r2SCAN+rVV10 and r2SCAN predicts that ordered Mg₀.₅Cd₀.₅Se [P4̄m2] has a Fröhlich polaron constant α of conduction electrons of 0.606, a polaron binding energy for electrons of 18 meV, an effective mass of the electron polaron of 0.19 mₑ, a Fröhlich α (holes) of 1.31, a hole polaron stabilization energy of 40 meV and a hole polaron effective mass of 1.0 mₑ.
r2SCAN predicts that Sr2CuWO6 [I4/m] has a Sr phonon band center of 126 cm^-1, a Cu phonon band center of 207 cm^-1, a W phonon band center of 193 cm^-1 and an O phonon band center of 412 cm^-1.
PBEsol + spin-orbit coupling gives ThSi [Pnma] an ωp of 2.5 eV, a Fermi-surface rms of the electron group velocity of 0.28 ×10⁶ m/s, a DOS at EF summed over both spin channels of 0.69 per eV per atom, a λep of 0.44, an electron-phonon coupling parameter for transport of 0.43 and a phonon energy at which the cumulative transport electron-phonon coupling reaches half its total of 12 meV.
r2SCAN predicts that BaHfGe₂O₇ [C2] has a second-order elastic constant C11 of 246 GPa, a second-order elastic constant C12 of 64.8 GPa, a second-order elastic constant C13 of 89.3 GPa, a second-order elastic constant C22 of 136 GPa, a second-order elastic constant C23 of 106 GPa and a second-order elastic constant C33 of 186 GPa.
r2SCAN predicts that ZrPtGa [P6̄2c] has a λep of 0.51, a percentage of the electron-phonon coupling constant λ from the three lowest branches of 20 %, a critical temperature for superconductivity of 1.1 K, a Tc (anisotropic) of 1.1 K, a Tc (McMillan) of 1.2 K and a critical temperature Tc estimated with the Allen–Dynes equation of 1.2 K.
r2SCAN gives TbRu₂CP [Cmcm] an ωp of 3.2 eV, a Fermi-surface rms of the electron group velocity of 0.45 ×10⁶ m/s, a DOS at EF summed over both spin channels of 0.30 per eV per atom, a λep of 0.30, an electron-phonon coupling parameter for transport of 0.31 and a phonon energy at which the cumulative transport electron-phonon coupling reaches half its total of 21 meV.
HSE06 + spin-orbit coupling gives CB electrons in K₄Ru(NO₂)₆ [R3̄] (remark: The electrons are so heavy that they may hop rather than move in bands, which the calculation assumes) a thermoelectric power at 300 K and a carrier density of 1e+18 cm⁻³ of -748 uV/K, a thermoelectric power at 300 K and a carrier density of 1e+19 cm⁻³ of -550 uV/K, a thermoelectric power at 300 K and a carrier density of 1e+20 cm⁻³ of -352 uV/K and a thermoelectric power at 300 K and a carrier density of 1e+21 cm⁻³ of -162 uV/K.
r2SCAN gives HfSiO4 [I41/amd] a temperature derivative of the energy gap at 300 K of -0.62 meV/K, a zero-point motion correction to the bandgap of -633 meV, a ΔEg at 300 K relative to the static-lattice gap of -725 meV, a temperature-induced bandgap shift from 0 K to 300 K of -92 meV and an average high-frequency dielectric constant ε∞ of 3.70. Experimentally, HfSiO4 (phase not stated) has an electronic permittivity of 3.8.
r2SCAN gives LiMoO₂(PO₄) [P2₁/c] (T/K = 300) a Λ_median of heat-carrying phonons of 7.7 nm, a thermal-conductivity-weighted median phonon group velocity of 2.7 km s⁻¹ and a median phonon lifetime (heat-carrying modes) of 2.7 ps.
r2SCAN predicts that CaPd5As2 [Immm] has an ωp of 3.4 eV, a Fermi-surface rms of the electron group velocity of 0.31 ×10⁶ m/s, a DOS at EF summed over both spin channels of 0.76 per eV per atom, a λep of 0.90, an electron-phonon coupling parameter for transport of 0.83 and a phonon energy at which the cumulative transport electron-phonon coupling reaches half its total of 10 meV.
r2SCAN gives YWN₃ [Pm] a F_vib(50 K) of 73 meV atom⁻¹, a F_vib(100 K) of 72 meV atom⁻¹, a F_vib(200 K) of 63 meV atom⁻¹, a F_vib(298 K) of 47 meV atom⁻¹, a F_vib(600 K) of -37 meV atom⁻¹ and a F_vib(1000 K) of -202 meV atom⁻¹.
r2SCAN predicts that MgGaAlO₄ [P4₁22] (T/K = 600) has a phonon frequency below which 50% of the heat is carried of 88 cm^-1 and a phonon frequency below which 90% of the heat is carried of 157 cm^-1.
HSE06 predicts that W 4f7/2 core electrons in 2H-WSe₂ has a VBM-referenced binding energy (BE) of 31.85 eV.
r2SCAN predicts that YbHCl [P4/nmm] has an rms atomic displacement of ytterbium per Cartesian direction at 298 K of 0.093 Å, an rms atomic displacement of hydrogen per Cartesian direction at 298 K of 0.147 Å and an rms atomic displacement of chlorine per Cartesian direction at 298 K of 0.101 Å.
r2SCAN + spin-orbit coupling predicts that TbAuSn [P6₃mc] (remark: The undoped crystal's own electrons and holes change the coefficient by 10 μV/K or more up to 10²⁰ per cm³ at 300 K, up to 10²⁰ at 600 K and up to 10²⁰ at 900 K, and the second set's often at heavier doping and lower temperature too. Those values, of which some even have their sign reversed, hang on the overlap, and on giving electrons and holes the same relaxation time. r2SCAN can close a real gap. In the DFT code and without spin-orbit coupling, HSE06 gives these bands no gap) has a ratio of electrical conductivity to relaxation time at 300 K without doping of 48 ×10¹⁸ per Ω m s, a ratio of electrical conductivity to relaxation time at 600 K without doping of 50 ×10¹⁸ per Ω m s and a ratio of electrical conductivity to relaxation time at 900 K without doping of 54 ×10¹⁸ per Ω m s.
r2SCAN gives Pt₃Ge₂ [Cmcm] an axial strain εa (%) at a volume strain of 1% of 0.61, a relative change in lattice constant b (%) for a volume expansion of 1% of 0.31 and a relative change in cell parameter c (%) for a relative volume change of 1% of 0.08.